Simulation summary

Compound  Symmetry  Case  Functional  Result
niobium tungsten oxide (NbWO5)  Pmc2_1  -  PBE  DOS near EF (about ±0.4 eV) 0.291 states/eV per atom
HfZrTi2S8  Cmm2  -1% biaxial strain in the (001) plane  MACE-MPA-0 (machine-learned potential)  energy relative to the unstrained structure 1.820 meV per atom; mean in-plane stress (negative in compression) -1.383 GPa